Computed values

With mBEEF, we obtain for the (100) surface of La8AgGa2 [C2/m] (18.1 Å film) a density of states within about 0.2 eV of the Fermi energy of 1.168 states/eV per atom.
Calculations on the HgZn2O3 (010) surface [Fdd2, No. 43] (slab thickness = 10.2 Å) with optB88-vdW (remark: doubtful: it includes the strain energy of another functional's geometry) yield a surface formation energy of 1.18 J/m^2.
With r2SCAN, we obtain for the MnPdGa2 (110) surface [P4/mmm, No. 123] (slab thickness = 5.9 Å) (remark: doubtful: it includes the strain energy of another functional's geometry) a surface formation energy of 1.08 J/m^2.
With MGGAC, we obtain for Vac(Zn)⁰ (site 1 of 2) in Pd12Zn3Bi [P4/mmm, No. 123] (32-atom supercell) a density of states within about 0.4 eV of the Fermi energy of 0.730 states/eV per atom.
Calculations on Hf2TaNbN2 [P4mm, No. 99] with r2SCAN yield an atomic volume of 14.1 Å3/atom.
With r2SCAN+SOC, we obtain for the NbRh2Al3 (110) surface [P4/mmm, No. 123] (slab thickness = 4.2 Å) a surface formation energy of 1.94 J/m^2.
Calculations on the (100) surface of LaPtPdGa2 [P4/nmm] (8.6 Å film) with mBEEF (remark: doubtful: it includes the strain energy of another functional's geometry) yield a surface formation energy of 1.15 J/m^2.
With optB88-vdW, we obtain for a neutral Mo-on-Hf antisite in HfTiMoCu [P4mm] (32-atom cell) a density of states within about 0.4 eV of the Fermi energy of 0.912 states/eV per atom.